compound, system, theory, remark, ²⁹Si isotropic hf coupling (Axx + Ayy + Azz)/3 [MHz], anisotropic ²⁹Si hyperfine constant b (A∥ = a + 2b) [MHz]
diamond cubic Si, "Pt_Si-F_i complex, charge 0, spin 1/2, about Cs symmetry, nucleus: Si with 4 Si at 2.33 to 2.36 Å, 3.86 Å from the atom with the most spin, mean of 2 alike", PBEsol on HSE06 geometries, not a gapped ground state in this method; sensitive to the k-mesh; the isotropic part lacks core polarization, -16.3, -2.02